Computed values

formula & space group & system & functional & result & experiment \\
\hline
PdPtSe$_2$ & C2/m & - & LDA & volume 19 Å³ per atom & - \\
GaIn$_2$BN$_4$ & P3m1 & - & SCAN & hole mass (harmonic mean over directions) 0.332 m_e & - \\
Y$_2$InSn$_5$ & I4/mmm & - & PBE & computed band gap 0.0 eV & - \\
cubic CdF$_2$ & - & -1% (111) biaxial strain & PBE0@PBE & computed band gap 5.7 eV & unstrained CdF2 (Fm-3m): band gap = 8.0 eV (approximate) \\